Cu (space group Fm-3m), free-standing 0.72 nm thick (100) film, 4 atomic layers, with 7.8 Cl atoms/nm² adsorbed in an ordered layer on the top face, 300 K, current along [011], by projection on atomic spheres
functional: r2SCAN
fraction of the ballistic conductance carried by the adsorbed Cl atoms: 3.6 %
relative contribution of atomic layer 1 from the top to the ballistic conductance: 22.1 %
relative contribution of atomic layer 2 from the top to the ballistic conductance: 24.5 %
relative contribution of atomic layer 3 from the top to the ballistic conductance: 25.5 %
relative contribution of atomic layer 4 from the top to the ballistic conductance: 24.3 %